Computed values

a single Mn adatom on monolayer WSe2 under 1.5% of biaxial tension | HSE06//r2SCAN+rVV10 (remark: the same calculation in r2SCAN+rVV10 missed its lab check on barriers) | hopping barrier along the easiest diffusion direction: 0.002 eV